Simulation summary

Compound, Symmetry, Case, Functional, Remark, Formation energy [eV]
Ti2RuPt5, Pbam, "neutral antisite Ti on the Pt sublattice (site 3 of 3), 32-atom cell, from the pure elements", BEEF-vdW, doubtful: it includes the strain energy of another functional's geometry, -0.3
Y8As4PSe3, R-3m, "neutral Se vacancy, 32-atom cell, from the pure elements", LDA, doubtful: it includes the strain energy of another functional's geometry, 4.7
Ta3WCu4Al4, Cm, "neutral vacant Ta site (next to 5 Al, 7 Cu, 3 Ta and 1 W), 36-atom cell, from the pure elements", PET-MAD-S 1.6 (machine-learned potential), -, 3.6
In6Se3S2, C2/m, "neutral vacant In site (next to 3 S), 33-atom cell, from the pure elements", HSE06, doubtful: it includes the strain energy of another functional's geometry, 0.3
Ga2AlNP2, Cm, "neutral vacant Ga site (site 1 of 4), 36-atom cell, from the pure elements", r²SCAN-L, doubtful: it includes the strain energy of another functional's geometry, 1.0
Ca2MgAg3Al4, P-4m2, "neutral vacant Ag site (5-fold site), 30-atom cell, from the pure elements", mBEEF, doubtful: it includes the strain energy of another functional's geometry, 1.5
Rb2Co2NiS4, Fmmm, "neutral vacant Co site, 36-atom cell, from the pure elements", r²SCAN, -, 1.2
Ti3N, P6_322, "neutral interstitial Ar, 24-atom cell, N-rich", r²SCAN, -, 6.5